tetravanadium heptoxide (P$\bar{1}$) | r2SCAN+U | ΔV/V$_{0}$ on Li insertion 1.7 % | average Li intercalation voltage 1.94 V | energy of the Li-filled structure relative to competing phases 34 meV/atom | inserted Li per f.u. 0.5 | average binding energy of interstitial Li 1.94 eV